Formula, System, Functional, Remark, Result
amorphous In-Ga-Zn oxide (In:Ga:Zn = 3:1:1), "O atom (neighbours In at 2.10 Å (which has 5 O), In at 2.16 Å (4 O), In at 2.26 Å (6 O), In at 2.45 Å (6 O); 2.27 Å from the defect) at an O vacancy (charge +2; the missing O was bonded to 3 In; nearest metals In at 2.1 Å, In at 2.2 Å, In at 2.3 Å, In at 3.2 Å and In at 3.3 Å)", HSE06 ΔSCF on r2SCAN geometries, "not checked against measurements; a learned potential made the glass; without the cell's charged background, about 0.2 eV higher per unit of positive charge", "E_B(O 1s) − ⟨E_B(O 1s, defect-free film)⟩ 0.27 eV"
amorphous indium gallium zinc oxide with an atomic ratio of In:Ga:Zn = 2:3:1, "O atom (neighbours Ga at 1.87 Å (which has 3 O), Ga at 1.87 Å (4 O), Ga at 1.96 Å (4 O); 3.08 Å from the defect) at an O vacancy (charge +1; the missing O was bonded to 2 In and 2 Ga; nearest metals Ga at 1.8 Å, Ga at 2.1 Å, In at 2.2 Å, In at 2.5 Å and Zn at 3.3 Å)", DFT (r2SCAN), a learned potential made the glass; this form is never the stable one in HSE06, s-projected atomic spin population (PAW sphere) 0.006 electrons; on-site p spin magnetisation within the PAW radius 0.034 electrons
the reaction Ru(acac)2(CO)* → Ru(acac)2* + CO* on Ru(0001), acac: acetylacetonate, rev-vdW-DF2, this method puts whole depositions too far uphill, Δ_rE for separately adsorbed species -0.23 eV
isolated slab with 2 metal-atom layers built from bulk P21/c HfO2 in the (-111) orientation, with 4 × (O replaced by 2 F) on each face per 44 Å² cell, r2SCAN+rVV10, not checked against measurements; it may have no barrier to the lower form; only metastable, average metal–oxygen bond distance for surface O bonded to 3 cations 2.05 Å; mean net Bader charge of surface O coordinated to 3 metal atoms -1.27 e; average metal–oxygen bond distance for surface O bonded to 4 cations 2.20 Å; mean net Bader charge of surface O coordinated to 4 metal atoms -1.34 e